Simulation summary

At the r²SCAN level, Ni5PtN2 (Cmmm) shows a formation energy of 0.03 eV per atom.

According to r²SCAN, Na2V2As2O (I4/mmm) has a formation energy of -1.15 eV per atom.

According to r²SCAN, Cs2Zr9Ru12Al5Sb2 (P3m1) has a formation energy of -0.63 eV per atom.

According to optB86b-vdW, Ga3Te2S (Cm) has a formation energy of -0.43 eV per atom.

At the GGA-PBEsol level, HfNi2Cu4Ga6 (Immm) shows a formation energy of -0.34 eV per atom.

According to r²SCAN, Mg5Tl2In12Si5Sb2As2P20 (C2) has a formation energy of -0.39 eV per atom.

According to r²SCAN, Ta2MoS6 (P63/mcm) has a formation energy of -1.11 eV per atom.

According to r²SCAN, BaLaSiO3N (Pnma) has a formation energy of -2.88 eV per atom.

According to HSE06, LiCuZnTe2 (Cm) (without spin polarization) has a formation energy of -0.61 eV per atom.

At the r2SCAN+U+rVV10 level, Co5Ta2Si2O14 (P-1) shows a formation energy of -2.28 eV per atom.

At the r2SCAN+U level, Mg8Mo16O31N (Cm) shows a formation energy of -2.17 eV per atom.

At the r2SCAN+rVV10 level, CaBiCoSc2I4 (R3m) shows a formation energy of -1.20 eV per atom.

According to r²SCAN, IrPd8Au3Sn12 (P2/m) has a formation energy of -0.38 eV per atom.

At the r²SCAN level, La2Pt2SiAs (Imm2) shows a formation energy of -1.38 eV per atom.

At the r²SCAN level, TiTa2C2 (R-3m) shows a formation energy of -0.85 eV per atom.

At the r2SCANh level, Cd16InGe8Si8P31 (P1) shows a formation energy of -0.21 eV per atom.

According to r2SCAN+rVV10, Ni11Ge3Se2 (I4/mmm) has a formation energy of -0.30 eV per atom.

According to r²SCAN, CsInW2O8 (P-3m1) has a formation energy of -2.26 eV per atom.

According to r²SCAN, NiCoN (P4/mmm) has a formation energy of 0.11 eV per atom.

At the LDA level, TiPt5Si (P4/mmm) shows a formation energy of -0.88 eV per atom.

At the r2SCAN+rVV10 level, ZnBe4Se5 (Cmc2_1) shows a formation energy of -0.90 eV per atom.

According to r2SCAN+U, HfTi4O10 (P-421m) has a formation energy of -3.39 eV per atom.

According to r²SCAN, Ca17AgMo5TcO36 (P1) has a formation energy of -2.79 eV per atom.

According to r2SCAN0, Ba24AuZr5O36 (P-1) has a formation energy of -2.95 eV per atom.

At the r²SCAN level, NiAlF7 (P21/c) shows a formation energy of -2.57 eV per atom.

In the lab, SnO2 (rutile, P42/mnm) shows a formation enthalpy of -580 kJ/mol. According to r2SCAN+rVV10, SnO2 (Pnma) has a formation energy of -1.84 eV per atom.

At the r²SCAN level, Rh4PtCu4Zn7Ge2 (P4/mmm) shows a formation energy of -0.32 eV per atom.

According to r²SCAN, Mg2B2O5 (P2_1/c) has a formation energy of -2.85 eV per atom.

At the r2SCAN+rVV10 level, Ba2Ga6Sn9Sb2 (F-43m) shows a formation energy of -0.29 eV per atom.

At the rev-vdW-DF2 level, BaH2S4 (P2_1) shows a formation energy of -0.73 eV per atom.

According to r2SCANh, pyrite-type CdSe2 (Pa-3) has a formation energy of -0.49 eV per atom.

At the r2SCAN0 level, RbCa23BiZr3O32 (Cm) shows a formation energy of -3.12 eV per atom.